r2SCAN gives orthorhombic intermetallic BaSr<sub>2</sub>Al<sub>2</sub>Sn<sub>2</sub> (Immm, no. 71) a relative increase in electrical resistivity with temperature at 300 K of 0.36 % per K, a volume resistivity at 77 K of 14 micro-ohm cm, a lowest 8 nm nanowire resistivity among the three axes at 300 K of 68 micro-ohm cm, a current-weighted average electron MFP ⟨ℓ⟩ at 300 K of 6.3 nm, a Drude scattering time τ at 300 K of 12 fs and an electronic heat conductivity λ<sub>e</sub> at 300 K by the Wiedemann–Franz–Lorenz law of 9.0 W/(m·K).